Simulation summary

tetragonal Hf<sub>2</sub>RuPdP<sub>2</sub> (No. 115) by B1WC => atomic volume 17.1 Å^3/atom
orthorhombic Al<sub>4</sub>GaNP<sub>4</sub> (No. 44) by DFT (r2SCAN) => maximum distance from Ga to its first-shell neighbors 2.357 angstrom
tetragonal carbon dioxide (CO<sub>2</sub>) (No. 136), under 4 GPa pressure by mBEEF (remark: doubtful) => hole effective mass m<sub>h</sub>* harmonically averaged over directions 2.366 m0
Cd2WNbN4 (P-6m2) by PET-OMat-S (machine-learned potential) => E<sub>form</sub> -0.15 eV atom⁻¹
orthorhombic Al<sub>6</sub>PSb<sub>5</sub> (No. 47), under 3 GPa pressure by DFT (r2SCAN) => calculated energy band gap 0.00 eV
InSiTe3 (C2/m) by PBE0 => calculated minimum direct band gap 1.840 eV
orthorhombic FrKMnF<sub>5</sub> (No. 47), +5.4% [001]/[100] shear strain by AK13 => calculated energy band gap 1.48 eV
C18H12N4 (P-1) by r2SCAN+D3(BJ) => calculated energy band gap 1.65 eV